Computed values

[r2SCAN meta-GGA] NaRh2O4 (Pnma): saturation magnetization = 0.16 T, Fermi-level spin polarization = -44 %
[r2SCAN meta-GGA] MgAu2 (Cmcm): interband contribution to ε2 at 3 eV = 3.9, interband contribution to ε2 at 5 eV = 4.6
[r2SCAN meta-GGA] La2Mg4CoRh (Amm2): density of electronic states at εF = 0.59 per eV per atom
[r2SCAN+rVV10] C19H15ClN2O (P-1): Cl NQCC (absolute value) = 67.6 MHz, highest Cl NQR frequency = 33.9 MHz
[r2SCAN+rVV10] K3Tl2Br5 (C2/m): principal EFG component Vzz at the Tl site = -0.93 ×10²¹ V/m², (Vxx − Vyy)/Vzz at the Tl site = 0.43
[r2SCAN meta-GGA] Ni5Pt3 (Cmmm): DOS at EF with SOC = 1.26 per eV per atom, cohesion energy calculated with SO coupling = 4.87 eV/atom
[r2SCAN+rVV10] RbPdTe (C2/m): unscreened plasma energy of the conduction electrons = 3.12 eV, smallest principal Drude plasma energy ħω_p = 0.12 eV, energy of the lowest plasmon mode = 2.18 eV, spectral width of the transmission window above the plasmon = 0.64 eV, solar absorptance αs (opaque) = 67 %, daylight transmission at 10 nm thickness = 84 %
[HSE06 hybrid DFT] K5NaI6 (C2/m): calculated energy gap = 4.92 eV